Calculated properties

Formula	Case	Method	Remark	Result
Ru(acac)2(CO)₂* → Ru(acac)(CO)₂* + acac* on Ru(0001) with 5.7 NH nm⁻² preadsorbed	1.59 nm² cell, acac: acetylacetonate	r²SCAN+rVV10//rev-vdW-DF2	the same calculation in rev-vdW-DF2 missed its lab check on clean surfaces' barriers; DFT didn't follow the whole path	activation energy from the adsorbed reactant 0.96 eV
reaction Ir(CO)* → Ir* + CO* on Si-terminated IrSi(011) (axes b < a < c) precovered with 15.3 Si per nm²	lateral cell area: 1.57 nm²	r²SCAN+rVV10//rev-vdW-DF2	the same calculation in rev-vdW-DF2 missed its lab check on clean surfaces' barriers; the surface itself rearranges; the layer rearranges into a lower form than its reference; an adsorbed state may be short-lived; the barrier may be far too high, as the path may not begin at the reactant's lowest pose; the layer is metastable; only an estimate, as no saddle converged	activation energy from the adsorbed reactant 0.57 eV
SiHCl₃* → SiCl₃* + H* on Ni/Si-terminated NiSi(111) with 8.6 preadsorbed CO per nm²	lateral cell area: 1.16 nm²	r²SCAN+rVV10//rev-vdW-DF2	the same calculation in rev-vdW-DF2 missed its lab check on clean surfaces' barriers; the surface itself rearranges	activation energy from the adsorbed reactant 1.96 eV; apparent activation energy relative to the gas-phase reactant 1.54 eV; change in transition-state energy from the clean surface, with both energies relative to the gas 1.69 eV
the reaction AlI3* → AlI2* + I* on Al-terminated Al3Ti(110) precovered with 8.6 Br per nm²	1.4 nm² cell	rev-vdW-DF2	this method missed its lab check on clean surfaces' barriers; the surface itself rearranges; the layer rearranges into a lower form than its reference; an adsorbed state may be short-lived; it may split as it lands; the layer has a lower arrangement that the search missed; counts from the reactant's rearranged layer; the top may be too high, as its layer is in a higher form than the reactant's; may include a further rebuilding of the surface	activation energy from the adsorbed reactant 1.59 eV